First-principles data

Task: estimate the r²SCAN-D4//ωB97X-D3(BJ) result for the gas-phase dissociative electron attachment e⁻ + W(tBu)F5 → W(tBu)F4 + F⁻ (remark: not checked against measurements).
Answer: thermochemical threshold Eth(0 K) 1.30 eV

Task: estimate the PBEsol on rescaled r²SCAN geometries result for a free-standing 0.7 nm thick (10-10) film of Ru (P63/mmc) (6 atomic layers, both faces Ru-terminated and cut 0.78 Å above the next layer, with 8.7 F atoms/nm² adsorbed in an ordered layer on the top face, 300 K, current along [0001]) (remark: not checked against measurements; functionals differ widely on its moments).
Answer: width-normalized ballistic conductance 8.77 G₀/nm, specific ballistic conductance Gb/A 0.971 ×10¹⁵ S/m², ballistic G/A as a fraction of the bulk value 0.573, conductivity ratio σ/σ_bulk assuming equal, constant relaxation times 0.234, G↑/(G↑ + G↓) in the ballistic limit (↑ = majority spin) 52 % and fraction of the adsorbate-free film's ballistic conductance along the same lattice direction 0.673